Computed values

Compound	Space group	Case	Theory	Remark	Formation energy from the elements [eV/atom]	lab value
WReO$_6$	-	two-dimensional crystal	DFT-PBE	doubtful	-1.74	-
CaCdPb	P$\bar{6}$2m	-	DFT-r2SCAN	doubtful: it includes the strain energy of another functional's geometry	-0.48	-
Mg4As2Te	P-6m2	-	PET-OMat-S (machine-learned potential)	-	-0.46	-
β-Zn2P2O7	C2/m	-	DFT-PBE	-	-1.97	Zn2P2O7 (C2/c): formation enthalpy = -600 kcal/mol (single crystal, 298.15 K)
Pd$_2$InP	Pmn2$_1$	-	DFT (LDA)	doubtful: it includes the strain energy of another functional's geometry	-0.47	-
K2TaNbO6	Amm2	-	DFT (LDA)	doubtful: it includes the strain energy of another functional's geometry	-2.98	-
monoclinic hafnium dioxide	-	-	DFT-PBE	doubtful: it includes the strain energy of another functional's geometry	-3.45	formation enthalpy = -1113 kJ/mol (monoclinic, 298 K)
CdPbTe$_2$	R3m	-	PET-OMat-S (machine-learned potential)	-	-0.33	-
SrLaZnSbO$_6$	F$\bar{4}$3m	-	DFT-PBEsol	-	-2.34	-
B$_6$N$_5$Sb	Amm2	-	PET-OMAD-S (machine-learned potential)	doubtful: it includes the strain energy of another functional's geometry	-0.35	-
ordered CuCl$_{0.25}$I$_{0.75}$	Cm	-	PET-MAD-S 1.6 (machine-learned potential)	-	-0.35	-
K$_6$Na$_3$MnSb$_4$	P6$_3$/mmc	-	DFT-PBE	-	-0.37	-
trigonal LuYAl₂O₆	P-3m1	-	DFT-PBE	-	-3.30	-
Sn$_2$GeC$_2$	Imm2	-	DFT (LDA)	-	0.79	-
LiAuO	Fddd	-	DFT-r2SCAN	doubtful: it includes the strain energy of another functional's geometry	-0.99	-
TaNbMo$_3$Mn	R3m	-	DFT-PBE	-	0.03	-
Ga$_3$Ge	Pm$\bar{3}$m	-	DFT-PBE	-	0.09	-
ReMoSSe$_3$	P3m1	-	DFT (LDA)	-	-0.52	-
ordered Sn$_{0.5}$Ge$_{0.5}$Te	P4/mmm	-	AM05	-	-0.15	-
Na$_4$Mn$_4$PAs$_3$	P4mm	-	PET-OMat-S (machine-learned potential)	-	-0.36	-
Ni$_3$Fe	Pmmn	-	SevenNet-l3i5 (machine-learned potential)	-	-0.09	-
Hf$_2$S$_2$SeTe	P3m1	-	DFT-PBE	doubtful: it includes the strain energy of another functional's geometry	-1.23	-
HfSiC$_2$	P3m1	-	DFT-r2SCAN	doubtful	-0.26	-
Nb$_3$W$_3$Co$_6$Pt	Cm	-	PET-OMat-S (machine-learned potential)	-	-0.14	-